Calculated properties

the gas-phase dissociative electron attachment e⁻ + ClCO → CCl⁻ + O by r2SCAN-D4//ωB97X-D3(BJ) (remark: not checked against measurements) -> thermochemical reaction threshold ΔE(0 K) 6.04 eV
gas-phase EI fragmentation pathway GeF₃I + e⁻ → GeF₃ + I⁺ + 2e⁻ by CCSD(T)//ωB97X-D3(BJ) (remark: not checked against measurements) -> thermochemical reaction threshold ΔE(0 K) 13.04 eV
the gas-phase ion-pair formation e⁻ + ZrF4(AsH3) → ZrF3(AsH3)⁺ + F⁻ + e⁻ by PBE0-D3(BJ)//ωB97X-D3(BJ) (remark: not checked against measurements) -> thermochemical reaction threshold ΔE(0 K) 9.57 eV
dissociative attachment of a free electron to BrF₂ (gas phase, products BrF⁻ and F) by CCSD(T)//ωB97X-D3(BJ) (remark: not checked against measurements) -> thermochemical reaction threshold ΔE(0 K) -1.04 eV
the gas-phase dissociative ionization e⁻ + HfCpCl → HfCp + Cl⁺ + 2 e⁻ by B2GP-PLYP-D3(BJ)//ωB97X-D3(BJ) (remark: not checked against measurements; a ground state's spin is unsure; spin-contaminated) -> thermochemical reaction threshold ΔE(0 K) 18.41 eV
gas-phase dissociative electron attachment e⁻ + AuMe(C2H4) → Au(C2H4) + CH3⁻ by PBE0-D3(BJ)//ωB97X-D3(BJ) (remark: not checked against measurements) -> thermochemical reaction threshold ΔE(0 K) 3.34 eV
electron-induced heterolytic cleavage MoCl(CO)₃ → Mo(CO)₃⁺ + Cl⁻ in the gas phase by r2SCAN-D4//ωB97X-D3(BJ) (remark: not checked against measurements) -> thermochemical reaction threshold ΔE(0 K) 8.30 eV
gas-phase ion-pair formation e⁻ + AlH2(NMe3) → AlH2⁻ + NMe3⁺ + e⁻ by ωB97M-V//ωB97X-D3(BJ) (remark: not checked against measurements) -> thermochemical reaction threshold ΔE(0 K) 7.75 eV